[r2SCAN-D4//ωB97X-D3(BJ)] gas-phase ligand exchange SiH3N(CH3)2 + SiH3N(CH3)2 → SiH2(N(CH3)2)2 + SiH4 (remark: not checked against measurements): enthalpy barrier at 298 K with respect to the free reactants on the singlet potential energy surface = 61.5 kJ mol⁻¹
[CCSD(T)//ωB97X-D3(BJ)] gas-phase reaction e + SiH₃OO → SiH₃O⁺ + O + 2e with rearrangement of the fragment ion, parent molecule: silylperoxyl radical (remark: not checked against measurements): 0 K thermochemical threshold energy = 8.74 eV
[LAK + Boltzmann transport] MnP-type RhSi(010) roughened by 0.5 monolayer of its own atoms on random lattice sites, mean of 2 samples, 142 Å² surface cell (remark: the same calculation in r2SCAN missed its lab check on pure metals): complement of the specularity parameter, 1 - p (0 for specular scattering) = 0.797, direction-averaged (ρ − ρ_bulk)·d per surface of a thick film = 161.53 μΩ cm nm, surface-scattering contribution to the resistivity–thickness product per surface, thick-film limit, current along [100] = 281.12 μΩ cm nm, surface-scattering contribution to the resistivity–thickness product per surface, thick-film limit, current along [001] = 42.38 μΩ cm nm
[PBEsol on HSE06 geometries] InGaZnO4 (space group P2/m), F on O's site next to interstitial F, Ga and Zn ordered in rows, charge +2, spin 1, on the O site with 2 Ga and 2 Zn at a mean 1.99 Å, about C1 symmetry, nucleus: F with 1 Ga at 1.84 Å, part of the defect, 5.86 Å from the atom with the most spin (remark: the defect's images may have set the spin's place): site spin magnetisation (Voronoi-cell integration) = 0.002 electrons